DFT results

CrNi₅ (F-43m, No. 216) / PBEsol+SOC (remark: not the ground state) / magnetic moment: 0.23 μB/atom
TiCuCoAl (F-43m), on the lattice of TiIrCoAl / SCAN / magnetic moment: 0.35 μB/atom
Hf₂FeCu (Fm-3m, No. 225) / HLE17 / magnetic moment: 0.05 μB/atom
molybdenum(IV) sulfide (MoS₂) (R-3m, No. 166), on the lattice of HfS2 / r2SCAN+rVV10 / magnetic moment: 0.67 μB/atom